loss of one H atom from adsorbed AlHCl to the Ni(111) surface, leaving AlCl* and H* by r²SCAN+rVV10//rev-vdW-DF2 (remark: the same calculation in rev-vdW-DF2 missed its lab check; the saddle is mainly another motion than the bond's breaking) -> activation barrier from the adsorbed reactant 0.25 eV
CH₃NC(CH₃)NCH(a) → CH₃NC(CH₃)NC(a) + H(a) on NiAl(110)-Al/Ni by optB88-vdW//rev-vdW-DF2 (remark: the same calculation in rev-vdW-DF2 missed its lab check) -> activation barrier from the adsorbed reactant 0.93 eV
*SiBr₃Cl → *SiBr₃ + *Cl on NbSi₂(101̄2) (Si-terminated) by RPBE//rev-vdW-DF2 (remark: the path may rise further; only an estimate, as no saddle converged; the reactant is unbound in this method, so this means little) -> activation barrier from the adsorbed reactant 0.62 eV
Ti(NH₂)F₃(a) → Ti(NH)F₃(a) + H(a) on TiN(100)-N/Ti by RPBE//rev-vdW-DF2 -> activation barrier from the adsorbed reactant 1.49 eV
the reaction BCl2* → BCl* + Cl* on Ir(111) by r²SCAN+rVV10//rev-vdW-DF2 (remark: the same calculation in rev-vdW-DF2 missed its lab check) -> activation barrier from the adsorbed reactant 0.11 eV
loss of one H atom from adsorbed CH₃NHCH₂ to the Ru(101̄1) surface, leaving CH₃NHCH* and H* by rev-vdW-DF2 (remark: this method missed its lab check) -> activation barrier from the adsorbed reactant 0.35 eV
*SiCl₂I → *SiClI + *Cl on Mo₃Si(110) (Si-terminated) by r²SCAN+rVV10//rev-vdW-DF2 (remark: the same calculation in rev-vdW-DF2 missed its lab check) -> activation barrier from the adsorbed reactant 0.42 eV
loss of one F atom from adsorbed CHC(CF₂)O to the Cu(111) surface, leaving CHC(CF)O* and F* by rev-vdW-DF2 (remark: this method missed its lab check) -> activation barrier from the adsorbed reactant 0.57 eV
AlClF(a) → AlF(a) + Cl(a) on IrAl(110)-Al/Ir by rev-vdW-DF2 (remark: this method missed its lab check) -> activation barrier from the adsorbed reactant 0.41 eV
reaction Ti(cyclo[CCHCHCHCH])Cl3* → TiCl3* + cyclo[CCHCHCHCH]* on Si-terminated C54-TiSi2(111) by rev-vdW-DF2 (remark: this method missed its lab check) -> activation barrier from the adsorbed reactant 1.10 eV
cyclo[CH₂CH₂CH₂CH₂CHCH](ads) → cyclo[CH₂CH₂CH₂CHCHCH](ads) + H(ads) over Al-terminated RuAl (100) by optB88-vdW//rev-vdW-DF2 (remark: the same calculation in rev-vdW-DF2 missed its lab check) -> activation barrier from the adsorbed reactant 0.77 eV, energy of the transition state relative to the gas-phase reactant -0.19 eV
the reaction SiFI3* → SiFI2* + I* on Si-terminated hexagonal MoSi2(10-11) by optB88-vdW//rev-vdW-DF2 (remark: the same calculation in rev-vdW-DF2 missed its lab check) -> activation barrier from the adsorbed reactant 0.62 eV, energy of the transition state relative to the gas-phase reactant -0.20 eV